First-principles data

compound	method	computed VBM–CBM gap [eV]	expt.
GaN	hybrid DFT (HSE06)	3.24	band gap = 3.39 eV (2H, 300 K)